{"compound": "gaseous Co(CO)2(NO)(SMe2)", "system": "name: dicarbonyl(dimethyl sulfide)(nitrosyl)cobalt", "method": "ωB97X-D3(BJ)", "zero-point vibrational energy [eV]": 2.767}